First-principles data

When SnSi$_{6}$ (space group C2/m, monoclinic) is calculated with r2SCAN, the crystallographic density D$_{x}$ is 3.13 g/cm^3, the energy relative to the most stable decomposition products is 42 meV atom⁻¹, the crystal binding energy relative to isolated atoms is 4.43 eV atom⁻¹ and the Fermi-level density of states is 0.06 per eV per atom.

We ran r2SCAN on MgBeH$_{4}$ (space group I4$_{1}$/a, tetragonal) and found that its crystallographic density D$_{x}$ is 1.37 g/cm^3, its energy relative to the most stable decomposition products is 50 meV atom⁻¹ and its crystal binding energy relative to isolated atoms is 2.60 eV atom⁻¹.

We ran r2SCAN on Li$_{2}$Nb$_{3}$O$_{3}$ (space group I4/mmm, tetragonal) and found that its crystallographic density D$_{x}$ is 6.12 g/cm^3, its energy relative to the most stable decomposition products is 365 meV atom⁻¹, its crystal binding energy relative to isolated atoms is 5.49 eV atom⁻¹ and its Fermi-level density of states is 0.54 per eV per atom.

When ScC3N5 (space group Imm2) is calculated with r²SCAN+rVV10, the crystallographic density D$_{x}$ is 2.32 g/cm^3, the energy relative to the most stable decomposition products is 244 meV atom⁻¹ and the crystal binding energy relative to isolated atoms is 6.02 eV atom⁻¹.

When Au$_{2}$Si$_{3}$Bi (space group Cmcm, orthorhombic) (no spin) is calculated with r2SCAN, the crystallographic density D$_{x}$ is 8.55 g/cm^3, the crystal binding energy relative to isolated atoms is 3.81 eV atom⁻¹ and the Fermi-level density of states is 0.204 per eV per atom.

When YSbSe4 (space group P21/m) is calculated with r²SCAN+rVV10, the crystallographic density D$_{x}$ is 5.54 g/cm^3, the energy relative to the most stable decomposition products is 55 meV atom⁻¹ and the crystal binding energy relative to isolated atoms is 3.99 eV atom⁻¹.

We ran r²SCAN+rVV10 on Al$_{3}$Si$_{4}$Sb$_{3}$ (space group P1, triclinic) and found that its crystallographic density D$_{x}$ is 3.61 g/cm^3, its energy relative to the most stable decomposition products is 44 meV atom⁻¹ and its crystal binding energy relative to isolated atoms is 3.99 eV atom⁻¹.

We ran r2SCAN on Cr$_{2}$Ge (space group P-62m, hexagonal) and found that its crystallographic density D$_{x}$ is 6.41 g/cm^3, its crystal binding energy relative to isolated atoms is 3.60 eV atom⁻¹ and its Fermi-level density of states is 0.477 per eV per atom.